crystal & space group & case & functional & work function [eV] \\
\hline
(111) B2 AuZn surface & #221 & - & r2SCAN & 4.59 \\
(101) TaPt2 surface & #62 & - & r2SCAN & 4.73 \\
IrGe2 & Fm-3m & (111) surface & r2SCAN & 4.77 \\
(111) W3Al surface & #223 & - & r2SCAN & 4.35 \\